formula	symmetry	method	mean atomic volume at T = 300 K from a machine-learned force field with lattice vibrations [Å3/atom]
Li11Ir7Pt4Ga22	#12	a learned potential, at 300 K with vibrations, on a structure that the potential relaxed and DFT didn't	13.97